Calculated properties

Task: estimate the derived from the study of a defect (r2SCAN, against HSE06's band edges), and from the study of self-trapping (r2SCAN, with the carrier's self-interaction removed) result for orthorhombic KSr4(BO3)3 (Ama2, orthorhombic).
Answer: reaction energy for replacement of a hole by a proton -0.82 eV

Q: What does derived from the study of a defect (r2SCAN, against HSE06's band edges), and from the study of self-trapping (r2SCAN, with the carrier's self-interaction removed) give for cubic Bi3Ga5O12 (Ia-3d, cubic)?
A: The reaction energy for replacement of a hole by a proton is -0.96 eV.

Task: estimate the derived from the study of a defect (r2SCAN, against HSE06's band edges), and from the study of self-trapping (r2SCAN, with the carrier's self-interaction removed) result for interstitial H in MgSc2O4 (Fd-3m).
Answer: reaction energy for replacement of a hole by a proton -1.29 eV

Q: What does derived from the study of a defect (r2SCAN, against HSE06's band edges), and from the study of self-trapping (r2SCAN, with the carrier's self-interaction removed) give for Ba2Si3O8 (P21)?
A: The reaction energy for replacement of a hole by a proton is -1.02 eV.

Q: What does derived from the study of a defect (r2SCAN, against HSE06's band edges), and from the study of self-trapping (r2SCAN, with the carrier's self-interaction removed) give for interstitial H in Y2MoO6 (C2/c)?
A: The reaction energy for replacement of a hole by a proton is -1.07 eV.

Task: estimate the derived from the study of a defect (r2SCAN, against HSE06's band edges), and from the study of self-trapping (r2SCAN, with the carrier's self-interaction removed) result for the hydrogen interstitial in cubic In3GaO6 (Ia-3, cubic).
Answer: reaction energy for replacement of a hole by a proton -1.41 eV

Q: What does derived from the study of a defect (r2SCAN, against HSE06's band edges), and from the study of self-trapping (r2SCAN, with the carrier's self-interaction removed) give for scheelite-type dysprosium niobate?
A: The reaction energy for replacement of a hole by a proton is -1.41 eV.

Q: What does derived from the study of a defect (r2SCAN, against HSE06's band edges), and from the study of self-trapping (r2SCAN, with the carrier's self-interaction removed) give for the hydrogen interstitial in orthorhombic CsBe4(BO3)3 (Pnma, orthorhombic)?
A: The reaction energy for replacement of a hole by a proton is -0.76 eV.

Task: estimate the derived from the study of a defect (r2SCAN, against HSE06's band edges), and from the study of self-trapping (r2SCAN, with the carrier's self-interaction removed) result for monoclinic HfO2 (P21/c).
Answer: reaction energy for replacement of a hole by a proton -1.34 eV

Task: estimate the derived from the study of a defect (r2SCAN, against HSE06's band edges), and from the study of self-trapping (r2SCAN, with the carrier's self-interaction removed) result for Cs2LiVO4 (Cmc21).
Answer: reaction energy for replacement of a hole by a proton -1.13 eV

Task: estimate the derived from the study of a defect (r2SCAN, against HSE06's band edges), and from the study of self-trapping (r2SCAN, with the carrier's self-interaction removed) result for alpha-cesium molybdate.
Answer: reaction energy for replacement of a hole by a proton -1.57 eV

Q: What does derived from the study of a defect (r2SCAN, against HSE06's band edges), and from the study of self-trapping (r2SCAN, with the carrier's self-interaction removed) give for interstitial H in BaCa6O(PO4)4 (R-3m)?
A: The reaction energy for replacement of a hole by a proton is -0.93 eV.

Task: estimate the derived from the study of a defect (r2SCAN, against HSE06's band edges), and from the study of self-trapping (r2SCAN, with the carrier's self-interaction removed) result for the hydrogen interstitial in orthorhombic perovskite calcium titanate.
Answer: reaction energy for replacement of a hole by a proton -1.28 eV

Q: What does derived from the study of a defect (r2SCAN, against HSE06's band edges), and from the study of self-trapping (r2SCAN, with the carrier's self-interaction removed) give for the hydrogen interstitial in orthorhombic AgTaP2O6(P2O7) (P212121, orthorhombic)?
A: The reaction energy for replacement of a hole by a proton is -0.20 eV.

Task: estimate the derived from the study of a defect (r2SCAN, against HSE06's band edges), and from the study of self-trapping (r2SCAN, with the carrier's self-interaction removed) result for the hydrogen interstitial in ZnSc2O4 spinel.
Answer: reaction energy for replacement of a hole by a proton -1.52 eV

Q: What does derived from the study of a defect (r2SCAN, against HSE06's band edges), and from the study of self-trapping (r2SCAN, with the carrier's self-interaction removed) give for ferroelectric orthorhombic zirconia?
A: The reaction energy for replacement of a hole by a proton is -1.36 eV.

Task: estimate the derived from the study of a defect (r2SCAN, against HSE06's band edges), and from the study of self-trapping (r2SCAN, with the carrier's self-interaction removed) result for interstitial H in Ba3SnO4 (Pmn21).
Answer: reaction energy for replacement of a hole by a proton -0.73 eV

Task: estimate the derived from the study of a defect (r2SCAN, against HSE06's band edges), and from the study of self-trapping (r2SCAN, with the carrier's self-interaction removed) result for the hydrogen interstitial in triclinic TbCuW2O8 (P-1, triclinic).
Answer: reaction energy for replacement of a hole by a proton -0.07 eV